{"compound": "cubic perovskite CaMoO₃", "method": "PBEsol", "remark": "without LO-TO splitting", "highest zone-center phonon frequency [cm⁻¹]": 679}